crystal; case; functional; remark; binding energy (positive if bound) relative to interstitial H 7.3 Å into the GaAs (Fermi level at the VBM of GaAs) [eV]; binding energy (positive if bound) relative to interstitial H 7.3 Å into the GaAs (Fermi level at mid-gap of GaAs) [eV]; binding energy (positive if bound) relative to interstitial H 7.3 Å into the GaAs (Fermi level at the CBM of GaAs) [eV]
As dangling bond (backed by two Ga and one As) with added H near the interface of Al2O3 on As-terminated GaAs(001); within GaAs at 1.2 Å from interface 2, formed by Al₂O₃ and the lower GaAs(001) surface terminated by arsenic; r2SCAN meta-GGA; "one site in one model; a lower structure may be missing; not checked against measurements"; 0.86; 0.86; 0.38